reaction SiH2I2* → SiH2I* + I* on Si-terminated PtSi(011) (axes b < a < c) precovered with 6.3 Cl per nm², in-plane cell area 1.58 nm²
functional: harmonic transition-state theory on optB88-vdW//rev-vdW-DF2
remark: the same calculation in rev-vdW-DF2 missed its lab check on clean surfaces' barriers; the surface itself rearranges; the barrier may be too high, as the path starts above the reactants' lowest state; the layer rearranges into a higher form than its reference, and a lower one may exist
decadic logarithm of the forward rate coefficient in s⁻¹ at 200 °C: -6.1
decadic logarithm of the forward rate coefficient in s⁻¹ at 300 °C: -3.0
decadic logarithm of the forward rate coefficient in s⁻¹ at 400 °C: -0.9
log₁₀(k_−1/s⁻¹), reverse step, per site with θ = 1 for each reacting adsorbate, T = 300 °C: 0.6

bare ruthenium(0001), full inhibitor layer of chlorotrimethylsilane (bound by SiMe3Cl → SiC3H8Cl* + ½ H2), 1.57 nm² surface unit cell, packing density 1.9 molecules/nm²
functional: r2SCAN+rVV10
remark: this method missed its lab check on layers' densities and losses; a denser layer of further products may form; a molecule has in effect broken; another form might fill its gaps; other bonds change too
re-adsorption reaction energy of the least strongly bound molecule: 0.58 eV

TiC in Fm3̄m, Ag solute, rich limits from the elemental reference phases or the onset of spontaneous vacancy formation, neglecting secondary compound phases
functional: RPBE on r2SCAN geometries
remark: the same calculation in r2SCAN missed its lab check; this route is in doubt
equilibrium Ea for Ti-vacancy-assisted diffusion from the ground-state site, Ti-rich: 8.88 eV
C-rich equilibrium activation enthalpy of diffusion via V_Ti, with its most stable site as the zero of energy: 7.38 eV

gas-phase reaction BBr3 + H2S → BBr2(SH) + HBr
functional: PBE0-D3(BJ)
remark: not checked against measurements
heat of reaction at 298 K (ΔH, negative if exothermic): -8.8 kJ/mol
reaction entropy at 298 K and 1 bar: 2 J/(mol K)

Al substituting for Sn in free-standing monolayer 1T-SnSe₂
functional: r2SCAN+rVV10
remark: such values missed their lab check
E(2+/+) - E_VBM: -0.34 eV
E_CBM - E(2+/+): 1.45 eV
vacuum-referenced (+2/+1) charge transition level: -6.68 eV
E(+/-) - E_VBM: 0.36 eV
E_CBM - E(+/-): 0.75 eV
vacuum-referenced (+1/-1) charge transition level: -5.98 eV

thermal (plasma-free) ALD of Ir on Ir(111), IrH(PF₃)₄ + NH₃ chemistry, doses: 10 Pa for 2 s then 100 Pa for 10 s, with 5 s purges
functional: a mean-field microkinetic model on optB88-vdW//rev-vdW-DF2 (worse than guessing on published processes)
remark: this model missed its lab check; no growth of Ir; that may be false, as this functional puts deposition too far uphill; not yet steady
net Ir atom uptake per ALD cycle at 100 °C: 0.0084 atoms/nm²

wurtzite ZnO with Na on 8.33% of the cation sites and Y on 8.33% of the cation sites, stress-free, one quasi-random Zn40Na4Y4O48 cell
functional: PBEsol
remark: not checked against measurements
static dielectric constant perpendicular to c at fixed strain: 9.94
static dielectric tensor component ε33 at fixed strain: 12.26

amorphous InGaZnO₄ bearing 6.9 OH groups per square nanometer, Cl atom (in Cl3Hf; bonded to Hf; one of 2 alike) of the adsorbed product of the step O-H* + HfCl4 → O-HfCl3* + HCl, surface coverage 0.86 nm⁻²
functional: r2SCAN ΔSCF on r2SCAN+rVV10 geometries
remark: not checked against measurements; one small patch, and a learned potential made the glass; the surface is metastable, as it has a lower form; the product may have lower forms
ΔBE(Cl 2p3/2) vs. Cl bonded to Hf in HfCl₄(g): -2.13 eV
Cl 2p3/2 CLS in the initial-state approximation, relative to Cl bonded to Hf in isolated HfCl₄ molecules: -1.31 eV
electronic relaxation part of the chlorine 2p3/2 XPS shift, referenced to Cl attached to Hf in HfCl₄ vapour: -0.82 eV

native oxide of tungsten, modeled as amorphous WO₃ with 4.1 OH per nm², reaction Hf(OtBu)4 → Hf(OtBu)3* + OtBu* (Hf(OtBu)4 = tetrakis(tert-butoxo)hafnium), A = 1.46 nm² per cell
functional: rev-vdW-DF2//r2SCAN+rVV10
remark: not checked against measurements; one patch of a glass that a learned potential made
E(adsorbed products) − E(separated reactants): -1.32 eV

a Si dangling bond (backed by two Si and one Ge) near the interface of HfO2/SiO2 on Si0.75Ge0.25(001) strained to Si, 0.4 Å into the Si0.75Ge0.25 from interface 1, the upper (001) face of Si0.75Ge0.25 against SiO2, total charge +1, reaction: Si-H + H in a bond of the channel → bare Si + H2
functional: HSE06
remark: one path at one site in one model; the reactants have a lower arrangement; this method missed its lab check
forward activation energy: 0.83 eV
total-energy change from initial to final state: 0.26 eV

pyrrole adsorbed on TiN(111), with a full layer of O in the places of the next N, and H on one O in three, not dissociated, surface concentration 1.08E14 cm-2
functional: r2SCAN+rVV10
remark: an idealized termination
E_def,surf: 0.03 eV
deformation energy of the adsorbate: 0.04 eV
interaction energy (E_int) of the distorted fragments, adsorbate and surface: -0.74 eV
adsorption energy contribution from nonlocal vdW correlation: -0.30 eV

clean NiAl(110) slab, surface Al atom (bonded to 6 Ni and 4 Al, and to O of the adsorbate; level with the adsorbate-free surface's top heavy atom; one of 2 alike) beside reacted H2O2 (split into 2 × OH (on Al and Ni)), surface coverage 1.08 nm⁻²
functional: RPBE ΔSCF on r2SCAN+rVV10 geometries
remark: its lab check passed, but had no case like this; its calibration, in a metal, may not carry over; other products may be lower
Al 2p3/2 XPS peak position on a Fermi-referenced binding-energy scale calibrated with one measured line: 72.94 eV

gas-phase reaction [GaH2(NEt2)]2 → 2 GaH2(NEt2)
functional: a collision-limit estimate on r2SCAN-D4//PBE0-D3(BJ)
remark: not checked against measurements
maximum possible log10 k∞ at 200 °C, k∞ in s⁻¹: -0.1
maximum possible log10 k∞ at 300 °C, k∞ in s⁻¹: 3.5
maximum possible log10 k∞ at 400 °C, k∞ in s⁻¹: 6.1

bare tungsten(110), (cyclopentadienyl)tris(dimethylamido)hafnium adsorbed on a full inhibitor layer of benzaldehyde (bound by benzaldehyde → C7H5O* + ½ H2; 2.0 per nm²), less one molecule per cell,, A = 1.48 nm² per cell
functional: optB88-vdW//r2SCAN+rVV10
remark: not checked against measurements
molecular adsorption energy, E(surface + molecule) − E(surface) − E(molecule): -1.97 eV

La₂Si₂O₇ glass, reaction Si-O + H2O → Si-OH + H-O of one molecule with one Si-O bond, for cleavage of an individual 1.61 Å Si–O bond chosen for a low-lying transition state, target Si bearing 4 O, departing O shared by 1 Si and 2 La at 115° and 144° to that bond
functional: PBE0-D3(BJ) on r2SCAN+rVV10 geometries
remark: a learned potential made the glass
computed band gap at Γ of the host cell before the molecule is added: 6.68 eV
computed HOMO–LUMO gap of the reactant-complex cell at Γ: 6.73 eV

NH₂/NH-terminated amorphous Si₃N₄ (4.3 NH₂/nm², 4.3 NH/nm²), reaction Ru(tmm)(CO)3 → Ru(tmm)(CO)2* + CO (Ru(tmm)(CO)3 = tricarbonyl(trimethylenemethane)ruthenium) at a full inhibitor layer of methanesulfonic acid (bound by MeSO3H + NH2* → CH3SO3* + NH3; 3.4 per nm²), 10 Pa gas pressure, 1.16 nm² cell
functional: transition-state theory on rev-vdW-DF2//r2SCAN+rVV10
remark: not checked against measurements; from a constrained structure, not a true saddle; its edge-sharing tetrahedra may be unusually reactive; one patch of a glass that a learned potential made; the final products' energy is unknown; the slab has a lower form; with estimated vibrations
log10(r_net / s⁻¹) per site at 150 °C, competing reactions neglected: -42.8
log10(r_net / s⁻¹) per site at 250 °C, competing reactions neglected: -34.7
log10(r_net / s⁻¹) per site at 350 °C, competing reactions neglected: -29.1

L12 Pt₃Ag, cell and coordinates from the r²SCAN meta-GGA
functional: r2SCAN with spin–orbit coupling
Fermi velocity averaged over the Fermi surface: 4.67 ×10⁵ m/s

gaseous AsN⁻, doublet, anion of: arsenic mononitride
functional: ωB97X-D3(BJ)
As-N internuclear distance: 1.664 Å

cubic Dy₂O₃, titanium atom occupying a dysprosium lattice site, substitutional site 8a, coordination number 6 with O ligands, mean bond length at the site 2.28 Å
functional: HSE06
remark: a charge may not be stable; this method missed its lab check
lowest stable defect charge state: -1 e

Ga-doped 4H-SiC (P6₃mc, 1.3×10²¹ cm⁻³, 2.78% of C sites substituted), uncharged dopants in a regular array, each on a hexagonal site next to 4 silicon atoms, r2SCAN lattice as before doping, 3m symmetry at the dopant, SOC ignored
functional: r2SCAN
remark: not checked against measurements; another form is close in energy, and other methods may prefer it; one dopant per cell can't show mixed charge states
free carriers per dopant in the host bands: 0.00

gaseous SnMe2(vinyl)⁻, singlet, anion of: dimethyl(vinyl)tin
functional: ωB97X-D3(BJ)
shortest central atom–ligand distance d(Sn–C): 2.217 Å
longest Sn–C distance from the central atom to a ligand: 2.228 Å
θ_C-Sn-C: 93 °

Mg₂Ir₅ZnB₂ in P4/mbm, cell and coordinates from the r²SCAN meta-GGA
functional: r2SCAN with spin–orbit coupling
ballistic conductance per unit area across the (001) plane: 0.800 ×10¹⁵ S/m²
ballistic conductance per unit area across the (100) plane: 0.323 ×10¹⁵ S/m²
ballistic conductance per unit area across the (110) plane: 0.301 ×10¹⁵ S/m²
ballistic conductance per unit area across the (101) plane: 0.766 ×10¹⁵ S/m²
ballistic conductance per unit area across the (111) plane: 0.737 ×10¹⁵ S/m²

amorphous SiO2 with 4.1 OH per nm², reaction O-H* + Ru(PhEt)(Et-chd) → O-Ru(PhEt)(Et-chd·H)* (Ru(PhEt)(Et-chd) = (1-ethyl-1,4-cyclohexadiene)(ethylbenzene)ruthenium) at a full inhibitor layer of bis(dimethylamino)dimethylsilane (bound by SiMe2(NMe2)2 + H* → SiC4H12N* + C2H7N; 2.1 per nm²), 1.45 nm² cell
functional: optB88-vdW//r2SCAN+rVV10
remark: not checked against measurements; a structure isn't fully relaxed; from a constrained structure, not a true saddle; includes a rearrangement of the surface; one patch of a glass that a learned potential made; the slab has a lower form
apparent activation energy relative to the separated reactants: 2.83 eV
activation barrier from the adsorbed state: 4.04 eV
increase in TS energy caused by the inhibitor, relative to the uninhibited surface, each at its best site: 3.99 eV

bond-breaking step that turns adsorbed SiHCl₂ into adsorbed SiCl₂ plus hydrogen adatom on Ni/Si-terminated NiSi(111)
functional: optB88-vdW//rev-vdW-DF2
remark: the same calculation in rev-vdW-DF2 missed its lab check
energy barrier for the surface reaction from the adsorbed initial state: 0.44 eV